Calculated properties

RuAl3 (No. 194), +2% biaxial strain in the (11-20) plane, other dimensions held by r2SCAN → density of states within about 0.2 eV of the Fermi level 0.246 states/eV per atom, mean in-plane stress, positive in tension 6.343 GPa
NiRuF6 (No. 149), -3% uniaxial strain along [1-100], other dimensions held by PBEsol → density of states within about 0.2 eV of the Fermi level 0.591 states/eV per atom, spin polarisation near the Fermi level -99.52 %, largest spin moment on one atom 1.692 μB, energy relative to the unstrained cell 4.729 meV/atom, uniaxial stress, positive in tension -3.815 GPa